DFT results

1. low-density amorphous InGaZnO4 (5.24 g/cm³), O atom (bonded to 3 Ga at 1.82 to 1.90 Å), no defects, quench #6: r²SCAN (remark: such values missed their lab check; a learned potential made the glass) nuclear quadrupole coupling constant C_Q of ¹⁷O 5.43 MHz, quadrupolar asymmetry 0.13
2. an isolated pair of neutral Au and Pb atoms, lowest electronic state found, relative to the separate atoms: scalar-relativistic LDA (remark: not checked against measurements) interaction energy ΔE_int at 1 Å 396.9 eV, interaction energy ΔE_int at 1.1 Å 254.0 eV
3. amorphous In-Ga-Zn oxide (In:Ga:Zn = 3:2:1), In atom (bonded to 5 O; 3.77 Å from the defect) at an O vacancy holding one H (charge +1; as H on metal; the missing O was bonded to 3 In and 1 Ga; nearest metals Ga at 2.1 Å, In at 2.2 Å, In at 2.3 Å, In at 2.6 Å and Zn at 3.6 Å): r²SCAN (remark: such values missed their lab check, which had only other elements; a learned potential made the glass) indium-115 quadrupolar coupling C_Q -225 MHz, quadrupolar asymmetry 0.46
4. alpha-cristobalite SiO2 (101) surface carrying 4.9 × 10¹⁴ single silanols/cm², band of the bend of CH bonded to two C and Ru (mixed with the C-C stretch of CH bonded to two C and Ru; the 3rd highest in wavenumber of 5 such; 2 modes per cell) at the reacting site after the step O-H* + RuCp2 → O-Ru(C5H5)* + CpH, computational cell 1.6 nm² in area: rev-vdW-DF2 (remark: such values missed their lab check in r2SCAN+rVV10; the product may have lower forms) harmonic vibrational frequency (intensity-weighted average) 1027 cm⁻¹
5. surface reaction WOF4(ads) + BH2(ads) → WOF3(ads) + BH2F(ads) on W(110): optB88-vdW//rev-vdW-DF2 (remark: the same calculation in rev-vdW-DF2 missed its lab check) barrier height from the separately adsorbed reactants 0.76 eV
6. gas-phase dissociative electron attachment e⁻ + Te(iPr) → Te + iPr⁻: B2GP-PLYP-D3(BJ)//ωB97X-D3(BJ) (remark: not checked against measurements; a structure keeps a stray imaginary mode) thermochemical threshold at 0 K 2.39 eV
7. Si(111), with one H on each top Si atom, etch step (*Si)GeH3 + H2O(g) → *SiH + GeH3(OH)(g) (H2O breaking the last Ge-Si back bond), 1.15 nm² cell: HSE06-D3(BJ)//r2SCAN+rVV10 with a CCSD(T) cluster correction (remark: not checked against measurements) pre-reaction adsorption energy (negative = favorable) -0.10 eV, relative energy of the separated products (separated reactants = 0) 0.44 eV, relative energy of the adsorbed product state (separated reactants = 0) 0.21 eV, E_des of the gaseous product 0.24 eV
8. acetone adsorbed on Ru(0001), with a full layer of H in fcc hollows, molecular adsorbate, areal density 0.99 nm⁻²: r2SCAN+rVV10 (remark: at best metastable, as a reacted form is lower in r2SCAN+rVV10) d_min(O_ads···Ru_surf), nonbonded 3.35 angstrom
9. Si(NH2)4 + H3PO4 reaction leading to NH3 + Si(NH2)3(OP(O)(OH)2) in an aqueous medium, undissociated solutes at 1 mol L⁻¹ in pure water, no explicit solvent molecules: ωB97M-V/SMD//B3LYP-D4 (remark: checked against only a few measurements) reaction free energy at 25 °C -85.9 kJ/mol, Eel(products) − Eel(reactants) -102.6 kJ/mol
10. two-layer PtS2 with antiparallel alignment and atomic planes ordered AbC AcB from bottom to top, under a normal load of 4 GPa, stacking sequence read from the bottom, uppercase = anion: LDA (remark: not checked against measurements) spacing of the atomic planes bounding the van der Waals gap 2.348 angstrom, dipole potential step (upper vacuum relative to lower vacuum) 181.8 mV, rigid-layer shear (C) mode frequency 31.0 cm⁻¹, rigid-layer LBM frequency 53.7 cm⁻¹, interlayer electrostatic potential difference (top minus bottom, averaged over each layer's atoms) 167.7 mV
11. amorphous oxide with a metal composition of In:Ga:Zn = 1:4:1, Zn atom (neighbours O at 1.86, 1.93 and 2.20 Å; nearest metal Ga at 2.62 Å; 1.65 Å from the defect) with the most spin in its sphere at an O vacancy (charge +1; the missing O was bonded to 1 Ga and 2 Zn; nearest metals Zn at 1.6 Å, Ga at 2.0 Å, Zn at 2.2 Å, Ga at 3.2 Å and In at 3.6 Å): LAK on r2SCAN geometries (remark: a learned potential made the glass; this form is never the stable one in HSE06) local s spin magnetization inside the PAW sphere 0.079 electrons, on-site p spin magnetisation within the PAW radius 0.076 electrons, d-orbital spin population in the atom's PAW sphere 0.003 electrons
12. reaction Ti(CH3)Cp2* → Ti(CH3)(Cp)* + (Cp)* on Al-terminated Al3Ti(110): r2SCAN+rVV10//rev-vdW-DF2 (remark: the same calculation in rev-vdW-DF2 missed its lab check; may include the slab's own magnetism; DFT didn't follow the whole path) transition-state energy relative to the adsorbed reactant 1.23 eV
13. aqueous Si–N bond hydrolysis in the silicon nitride model cluster Si(NHSiH3)3-NH2 with assistance from H2PO4⁻, with 3 extra explicit water molecules and 1 M etchant, via an associative route: r2SCAN-D4/SMD//B3LYP-D4 (remark: this method missed its lab check; ωB97M-V's Si-N barriers are far below those from measured etch rates) Gibbs energy of activation at 25 °C taken as the largest increase from the reactants or any preceding minimum on or off the reaction path 48.2 kJ/mol, log10 of the Eyring rate constant per bond (s⁻¹) at 25 °C and 1 M etchant 4.4
14. Al0.75Sc0.25N, layered hexagonal, buckling suppressed by constraint, Ga dopant on 25% of cation sites, stress-free, Al24Sc12Ga12N48 SQS supercell, one configuration: GGA-PBEsol (remark: not checked against measurements) ΔE relative to wurtzite 152.7 meV per formula unit
15. Si_Co in CoSi(100) (Co/Si termination, site depth 3.0 Å): BEEF-vdW on rescaled rev-vdW-DF2 geometries (remark: the same calculation in rev-vdW-DF2 missed its lab check on pure metals; metastable, as a structure with a displaced host atom lies lower) energy of the impurity at this site relative to the same kind of site 4.3 Å deep (negative means more stable here) -0.44 eV
16. Si vacancy near the interface of SiO2 on Si(001) under 1.5% biaxial tension, 2.1 Å deep on the Si side of interface 1, 4 Si bonds at the site: TASK (remark: one site in one model; the defect moves or rebonds away from this site; includes a wider rearrangement of the stack; the same calculation in HSE06 missed its lab check) effective Hubbard correlation energy U of the defect at charge +1 -0.07 eV
17. an O vacancy in amorphous Ga-Zn oxide (Ga:Zn = 5:1), 174-atom sample no. 3: HISS (remark: a learned potential made the glass; not checked against measurements; the highest saddle's energy is only estimated; corrected for the glass's own relaxation) long-range migration enthalpy Em from the ground-state site, q = +2 1.68 eV
18. gaseous ZrHF3⁻, doublet, anion of: trifluorohydridozirconium: ωB97X-D3(BJ) zirconium–hydrogen distance 1.933 angstrom, Zr–F distance (center to ligand) 1.994 angstrom, minimum F-Zr-F angle 100 deg, ∠(F–Zr–F)_max 142 deg, smallest ∠(F–Zr–H) 94 deg, ∠(F–Zr–H)_max 133 deg
19. gas-phase reaction Ba(OiPr)2 → Ba(OiPr) + OiPr: CCSD(T)//PBE0-D3(BJ) (remark: not checked against measurements) DH_298 (bond dissociation enthalpy) 391.6 kJ/mol
20. first transition state in the aqueous cleavage of the Si-Si bond of SiH2-SiH2 in the ring SiH2(SiH2)5 (a cluster model of amorphous silicon) by OH⁻, 3 further explicit waters, etchant at 1 mol/L, associative path; at this point: Si-O forms: ωB97M-V/SMD//B3LYP-D4 Wiberg index of the scissile Si–Si bond to the leaving group 0.98, intrinsic atomic orbital partial charge on the central silicon atom 0.31 e, leaving Si atom charge (IAO) 0.22 e, Wiberg bond index (WBI) for the incipient Si–O bond 0.16
21. interstitial H in amorphous In-Ga oxide (In:Ga = 1:2), mean over sites: r2SCAN + transition-state theory (remark: a learned potential made the glass; not checked against measurements) order of magnitude (log10) of the per-second rate at which the proton moves to another O by its lowest-barrier hop at 100 °C, charge state +1 4.3, order of magnitude (log10) of the per-second rate at which the proton moves to another O by its lowest-barrier hop at 250 °C, charge state +1 6.4, order of magnitude (log10) of the per-second rate at which the proton moves to another O by its lowest-barrier hop at 400 °C, charge state +1 7.9
22. Ca-Si co-doped wurtzite Al0.67Sc0.33N with 4.17% Ca and 4.17% Si on the cation sites, zero external stress, random alloy modelled by one Al28Sc16Si2Ca2N48 SQS, no domain walls: GGA-PBEsol (remark: not checked against measurements) elastic modulus C11 276 GPa, elastic modulus C12 141 GPa, elastic modulus C13 130 GPa, elastic modulus C33 187 GPa, elastic modulus C44 89 GPa
23. otherwise H-covered Si(111), reaction Cl* + H* → HCl(g) (recombinative desorption) at two neighbouring top atoms (Ge-Cl and Ge-H), 1.15 nm² cell: r2SCAN+rVV10 (remark: a state with two lone dangling bonds may have a lower, spin-polarized form) ZPE contribution to the reaction energy, taken to the separated products -0.06 eV
24. F migration (outward) at CoSi2(111) (Si termination), 2 F* per cell, areal density 4.0 nm⁻², weakest-binding F emerging from its minimum-energy site ≤ 2.58 Å deep to its minimum-energy surface site, other F* staying adsorbed: BEEF-vdW on rescaled rev-vdW-DF2 geometries (remark: not checked against measurements; the thin clean slab is slightly more stable with its upper planes slid; metastable, as a structure with a displaced host atom lies lower) overall electronic energy barrier (w/o ZPVE) 0.84 eV
25. cubic TiN (Fm-3m), Ag diffusing by the vacancy mechanism, occupying the N lattice site, associated with a missing N atom: PBEsol on r2SCAN geometries (remark: not checked against measurements; activation energies built on it missed their lab check) 3D migration barrier 3.55 eV, E_saddle,max (solute hops) − E_min (solute–vacancy pair) 2.00 eV
26. amorphous oxide with a metal composition of In:Ga:Zn = 2:1:1, In atom (bonded to 6 O; 3.69 Å from the defect) at interstitial H (charge -1; as a hydroxyl; nearest metals In at 2.4 Å, In at 2.6 Å, Zn at 2.6 Å, In at 2.6 Å and In at 3.3 Å): HSE06 on r2SCAN geometries (remark: such values missed their lab check, which had only other elements; a learned potential made the glass; it may ionize in a larger cell; metals trap two of the electrons, and in HSE06 such forms are almost never as stable as charge +1) indium-115 quadrupolar coupling C_Q -330 MHz
27. α-CaF2, N_i: HSE (remark: the guest may have taken a host atom's site) shortest N–Ca bond length, q = -3 2.12 angstrom
28. TiF4 adsorbed on amorphous Al2O3 with 7.2 OH per nm², coverage 0.90 per nm², intact: r2SCAN+rVV10 (remark: partly dissociated, with a bond stretched by over 18%; one small patch, and a learned potential made the glass; the surface is metastable, as it has a lower form; a bond of the surface opens) shortest Ti(adsorbate)-O(surface) bond length 2.22 angstrom, shortest F(adsorbate)-Al(surface) bond length 1.79 angstrom, largest Ti-F bond length change, adsorbed minus free molecule 0.344 angstrom
29. La,Ti-codoped m-ZrO2 (P21/c), 12.5% La and 6.25% Ti per cation site, compensating V_O on 3.12% of O sites, stress-free, Zr26La4Ti2O62 SQS supercell, one configuration: HSE (remark: not checked against measurements) calculated Eg (counting any defect levels) 4.72 eV
30. gas-phase reaction GaH2(OiPr) → GaH2(OH) + propene: transition-state theory on ωB97M-V//PBE0-D3(BJ) (remark: not checked against measurements) log10 of the first-order rate coefficient at the high-pressure limit, in s⁻¹, at 200 °C -14.8, log10 of the first-order rate coefficient at the high-pressure limit, in s⁻¹, at 300 °C -9.8, log10 of the first-order rate coefficient at the high-pressure limit, in s⁻¹, at 400 °C -6.2
31. product adduct in the gas-phase ligand-exchange reaction of AlH(CH3)2 with AlCl3 to give AlH(CH3)Cl and Al(CH3)Cl2, singlet state: ωB97X-D3(BJ) Al–C distance (bond broken in the reaction) 4.12 angstrom, aluminum-carbon bond order from Mayer analysis for the bond that the reaction breaks 0.00, Al–Cl distance (bond broken in the reaction) 4.07 angstrom, aluminum-chlorine bond order from Mayer analysis for the bond that the reaction breaks 0.00, separation of the aluminum and chlorine atoms between which the reaction forms a bond 2.10 angstrom, Mayer bond order of the Al–Cl bond formed in the reaction 1.18
32. Ti-doped polar orthorhombic HfO2 (Pca2₁) with Ti on 12.5% of cation sites, (111) layer biaxially strained by 0%, one Hf28Ti4O64 quasirandom cell, no configurational averaging: r2SCAN+rVV10 (remark: not checked against measurements) unit-cell edge length a 5.216 angstrom, unit-cell edge b 4.973 angstrom, c-axis length 5.015 angstrom